First-principles data

Cr2AlB in P63/mmc, [11-20] axis strained uniaxially by -1.6% | optB86b-vdW | electronic DOS in a window of about ±0.2 eV centered on the Fermi energy: 0.892 states/eV per atom
K3AlP2 in Ibam, biaxially strained by +1.6% in the (001) plane | DSH | theoretical band-gap energy: 1.91 eV